DFT results

compound & symmetry & case & method & remark & result \\
\hline
anatase TiO₂ supercell of 12 formula units with 2 Ti replaced by Er and 1 O vacancy & - & lowest-energy configuration in the search, zero-stress geometry, symmetry P1, a ≤ b along the parent anatase axes, single-domain crystal at constant strain, 0 K & r2SCAN+rVV10 with PBEsol's Born charges and ε∞ & this method missed its lab check; the cell is polar, so this may be a frozen ferroelectric's response & mean static permittivity 34.5; static permittivity along a 50.1; static permittivity along b 31.9; static permittivity along c 21.6 \\
second transition state in the aqueous oxidation of the Si-Si bond of SiH2(SiH3)-SiH3 (a cluster model of silicon) by H2O2 with NH3 & - & 3 further explicit waters, etchant at 1 mol/L, its parts already together, multistep oxidation; at this point: Si-O forms, Si-Si breaks and O-O breaks & ωB97M-V/SMD//B3LYP-D4 & - & Si-Si Wiberg bond order (bond to the leaving group) 0.71; intrinsic atomic orbital charge on the central Si 0.49 e; intrinsic atomic orbital charge on the leaving Si 0.31 e \\
amorphous HfO₂ surface bearing 6.7 OH groups per nm² & - & reaction [C2H5S]* + Hf(NMe2)4 → NMe2* + [C2H5S]Hf(NMe2)3 (Hf(NMe2)4 = tetrakis(dimethylamido)hafnium) at a full inhibitor layer of ethanethiol (bound by EtSH + OH* → C2H5S* + H2O; 3.3 per nm²), A = 1.19 nm² per cell & ωB97M-V//r2SCAN+rVV10 & not checked against measurements; in the adsorbed product the ligand only bridges to the surface; one patch of a glass that a learned potential made & reaction energy (from the separated reactants to the adsorbed products) -0.90 eV \\
T-phase (P42/nmc) Hf₀.₅Zr₀.₅O₂ (110) film with 7 layers of metal ions and vacuum on both sides & - & orientation given in the axes of a 3.6 × 3.6 × 5.2 Å cell, Hf planes alternating with Zr planes, both faces clean & r2SCAN+rVV10 & not checked against measurements & energy of the crystal that it was cut from relative to the bulk monoclinic (P21/c) phase 94.9 meV per cation \\
gas-phase ion-pair formation e⁻ + AlCpH → AlH⁺ + Cp⁻ + e⁻ & - & - & r2SCAN-D4//ωB97X-D3(BJ) & not checked against measurements & thermochemical threshold energy at 0 K 8.71 eV \\
SiBr on W(110) & - & - & rev-vdW-DF2 & this method missed its lab check & formation energy (against SiH4(g), HBr(g) and H2(g)) -2.64 eV \\
interstitially incorporated Ni in amorphous Al₂O₃ & - & charge state 0, averaged over the lowest-energy site in each cell & HSE06 on r2SCAN geometries & not checked against measurements; a learned potential made the glass & solution energy (against a free Ni atom) -1.26 eV \\
clean (111) surface of copper & - & reaction [C4H9S]* + Hf(NO3)4 → NO3* + [C4H9S]Hf(NO3)3 at a full inhibitor layer of butanethiol (bound by BuSH → C4H9S* + ½ H2; 6.1 per nm²), less one molecule per cell,, A = 1.48 nm² per cell & r2SCAN+rVV10 & not checked against measurements & reaction energy (from the separated reactants to the separated products) 1.51 eV \\
hexagonal GaN & - & substitutional Ge impurity at the Ga site adjacent to interstitial H (Ge_Ga–Hᵢ), net magnetization 1 μB (q = +1), 0 μB (q = 0), metastable geometry for q = +1 & r2SCAN meta-GGA & one charge is never the lowest (negative U); the pair isn't bound at some charges; such energies were too low in their lab check & vertical emission energy if radiative (electron capture at charge +1) 0.47 eV; vertical photoionization energy (hole release from charge +1) 1.89 eV \\
amorphous InGaZnO₄ quenched at 3 K/ps & - & 24 Zn atoms, pristine, quenched model 3 & r2SCAN with semicore states & such values missed their lab check; a learned potential made the glass & mean size of the quadrupole coupling C_Q of ⁶⁷Zn (over all) 25.0 MHz; mean size of the quadrupole coupling C_Q of ⁶⁷Zn (over the 18 bonded to 4 O) 25.9 MHz; mean size of the quadrupole coupling C_Q of ⁶⁷Zn (over the 6 bonded to 5 O) 22.1 MHz \\
complex formed between MoO₂Br₂ and Si(OSiH₃)₃ in the gas phase before they react to yield MoOBr₂ and Si(O)(OSiH₃)₃ & - & doublet; second reactant: a molecular model of an E′ centre, which is a threefold Si with an unpaired electron; surface modeled: silica & ωB97X-D3(BJ) & - & entropy at 298 K and 1 bar relative to the separated reactants -216.4 J/(mol K); Mo-O distance (additional bond between the two reactants) 2.54 Å; Mo-O Mayer bond order (additional bond between the two reactants) 0.15; total Hirshfeld charge on the first reactant's atoms 0.07 e; net spin population on the first reactant's atoms 0.01 \\
polar orthorhombic (Pca21) ZrO2 with Ge on 6.25% of the cation sites & - & (111) film at -1% biaxial strain, one quasi-random Zr30Ge2O64 cell, single domain, axis 1 the long one and 3 along the polarization as counted from fluorite & DFT-LDA & not checked against measurements & elastic constant C11 371 GPa; elastic constant C22 380 GPa; elastic constant C33 375 GPa; elastic constant C23 135 GPa; elastic constant C13 127 GPa; elastic constant C12 153 GPa \\
reaction FeI₂(CO)₃(g) → FeI(CO)₃(g) + I(g) & - & - & PBE0-D3(BJ)//ωB97X-D3(BJ) & not checked against measurements; a ground state's spin is unsure & bond dissociation energy at 0 K 1.59 eV \\
CH2N adsorbed on Ir(111) & - & - & rev-vdW-DF2 & this method missed its lab check & formation energy (against CH4(g), NH3(g) and H2(g)) 1.02 eV \\
rutile SnO2 & P42/mnm & vacancy of O, in its lowest form at each charge & HSE06 hybrid DFT & not checked against measurements & change in formation energy at a hydrostatic volume change of -1.5% (charge 0) 4 meV; change in formation energy at a hydrostatic volume change of +1.5% (charge 0) -34 meV; change in formation energy at -2% biaxial strain in the (001) plane (charge 0) -55 meV; change in formation energy at +2% biaxial strain in the (001) plane (charge 0) -165 meV; change in formation energy at -1% strain under uniaxial stress along [100] (charge 0) 4 meV; change in formation energy at +1% strain under uniaxial stress along [100] (charge 0) -9 meV \\
phosphorus-doped oxide (PSG) with 1 P per 8 Si (Si₃₂P₄O₇₄ cell) & - & one triplet O2 molecule, guest in the most stable position of one cell, its centre 3.27 Å from the nearest atom of the empty glass, nearest guest–host pair O–O at 3.20 Å & PBE0-D3(BJ) on r2SCAN+rVV10 geometries & not checked against measurements; the glass is a bond-switching model; the search can miss sites where the gas takes an electron or reacts & solution energy (from the free gas, negative if bound) -0.24 eV \\